First-principles data

[ωB97M-V/SMD//B3LYP-D4] the aqueous cleavage of the Si-O bond of Si(OH)2-O in the ring Si(OH)2O(Si(OH)2O)2 (a cluster model of strained SiO2) by HF with H3O⁺, 3 further explicit waters, etchant at 1 mol/L, its parts already together, associative path (remark: this method missed its lab check): gas-phase ΔE_el part of the activation Gibbs energy at 25 °C = -91.8 kJ mol⁻¹, implicit-solvent correction to the activation free energy at 25 °C = 59.6 kJ mol⁻¹, zero-point vibrational energy (ZPVE) contribution to the Gibbs energy of activation at 25 °C = 18.4 kJ mol⁻¹, thermal enthalpy contribution to the Gibbs free energy of activation at 25 °C = -4.9 kJ mol⁻¹, activation entropy term −TΔS‡ at 25 °C = 67.8 kJ mol⁻¹